| Crystal | System | Functional | Remark | Result |
|---|---|---|---|---|
| Si vacancy near the SiO2/4H-SiC(1-100) interface | 1.1 Å deep in the 4H-SiC at interface 2, bonded to 3 C atoms and 1 O atoms | HISS | one site in one model; the defect moves or rebonds away from this site; includes a wider rearrangement of the stack; its rebonding leaves an atom further out short of a bond; a broken-symmetry spin state; the same calculation in HSE06 missed its lab check | effective correlation energy U (charge 0) 0.56 eV; effective correlation energy U (charge -1) 0.06 eV |
| interstitial-type H defect near the boundary of non-crystalline HfO2 on non-crystalline Al2O3 | 5.8 Å from interface 1 in a-HfO2, bonded to 1 O for q = +1 and to 3 Hf for q = -1 | TASK | one site in one model; the H stays a proton, with its electrons on the stack's own atoms; its depth differs with its charge; the same calculation in HSE06 missed its lab check | effective correlation energy U (charge 0) -2.00 eV |
| interstitial H near SiO2 on Si-strained Si0.5Ge0.5(001) | interface 1, 8.6 Å into the Si0.5Ge0.5, charge-dependent bonding: 1 Ge + 1 Si (q = +1), 1 Si (q = -1) | r2SCAN | one site in one model; includes a wider rearrangement of the stack; the same calculation in HSE06 missed its lab check | effective correlation energy U (charge 0) -0.46 eV |
| interstitial O near the interface of SiO2 on Si0.75Ge0.25(001) strained to Si | 2.4 Å into the amorphous SiO2 from interface 1, bonded to 2 Si at charge 0, bonded to 2 Si at charge -2 | TASK | one site in one model; the defect moves or rebonds away from this site; its depth differs with its charge; the same calculation in HSE06 missed its lab check | effective correlation energy U (charge -1) 0.54 eV |
| Ge vacancy close to the interface of a Si0.5Ge0.5 epilayer pseudomorphically strained to Si(001) | at a depth of 7.7 Å in the Si0.5Ge0.5 from interface 1, with 3 Ge + 1 Si as nearest neighbors | HSE06 | one site in one model; a nearby site is lower; a lower state of another sort isn't counted; this method missed its lab check | effective correlation energy U (charge 0) 0.67 eV |
| near-interface N_O in an a-HfO2/a-InGa3Zn2O8 stack | mixed Ga/Hf/Zn coordination (1/1/1), 0.6 Å inside a-InGa3Zn2O8 from interface 1 | r2SCAN | one site in one model; includes a wider rearrangement of the stack; not converged with the cell's size; the same calculation in HSE06 missed its lab check | effective correlation energy U (charge +3) 0.23 eV; effective correlation energy U (charge +2) 0.49 eV; effective correlation energy U (charge +1) 0.13 eV; effective correlation energy U (charge 0) -0.37 eV |